Simulation summary

compound; symmetry; system; functional; remark; formation energy [eV]
Au1 In1 Rh2; P4/mmm, tetragonal; neutral vacancy on the Rh sublattice, relative to the pure elements, supercell of 32 atoms; PBEsol; -; 0.26
ordered Si0.5Sn0.5; P2/m, monoclinic; neutral native Sn interstitial, Sn-rich limit, 24-atom supercell; vdW-DF2; doubtful: it includes the strain energy of another functional's geometry; 3.13
Pb1 Sn3 Te4; Cmmm, orthorhombic; neutral Te-on-Sn antisite (site 2 of 2), relative to the pure elements, supercell of 32 atoms; LDA; doubtful; 1.17
Sb1 Te1 Ti1; C2/m, monoclinic; neutral Ti-on-Te antisite, relative to the pure elements, supercell of 30 atoms; HSE06; doubtful: it includes the strain energy of another functional's geometry; 2.73